With GAM, we obtain for Pb4SSe2Te in No. 160 (R3m-type order, 30% pairs of dissimilar atoms) (remark: doubtful: it includes the strain energy of another functional's geometry) an energy difference ΔE with respect to the R3m arrangement having 20% dissimilar-atom pairs of -0.191 meV per atom. Calculations on MgBe2Zn2S5 in R3m (R3m order with 10% unlike pairs) with CHGNet 0.3.0 (machine-learned potential) yield an energy difference ΔE with respect to the R3m arrangement having 20% dissimilar-atom pairs of 1.217 meV per atom. With HSE06 hybrid DFT, we obtain for MgCdHg2Se4 in R3m (R3m order with 30% unlike pairs) an energy difference ΔE with respect to the R3m arrangement having 20% dissimilar-atom pairs of 0.277 meV per atom.